Computed values

optB88-vdW run on GeNbTi [P4/nmm] finished: electronic DOS in a window of about ±0.2 eV centered on the Fermi energy = 0.654 states/eV per atom, ΔE (vs. P-62m phase) = 50.91 meV/atom
r2SCAN+rVV10 run on Cu3Ge2Ir4 [P-3m1] finished: electronic DOS in a window of about ±0.2 eV centered on the Fermi energy = 0.495 states/eV per atom
GGA-PBEsol run on ordered TiPtNiIn0.5Al0.5 [P-4m2] (remark: without LO-TO splitting) finished: highest Γ-point phonon frequency = 329 cm⁻¹
rVV10 run on I6Li2Te [R-3] (remark: doubtful) finished: effective mass of electrons = 0.89 m0
MS-B86bl run on ordered K3AuI0.5Br1.5 [C2] (remark: doubtful: it includes the strain energy of another functional's geometry) finished: enthalpy of formation = -1.2 eV per atom
GGA-PBEsol run on In2NaSbTe2 [I-4m2] finished: Hill shear modulus = 6.78 GPa, VRH-averaged elastic modulus E = 18.82 GPa, elastic stiffness c11 = 51.39 GPa, elastic stiffness c12 = 11.38 GPa, elastic stiffness c13 = 21.24 GPa
vdW-DF3-opt1 run on ordered Hf0.5Zr0.5SnS4 [Cm] (remark: doubtful) finished: effective mass of electrons = 0.55 m0
HSE run on Cd3SeTe5Zn3 [P3m1], +1% uniaxial strain parallel to [0001] finished: mean atomic volume = 31 Å³ per atom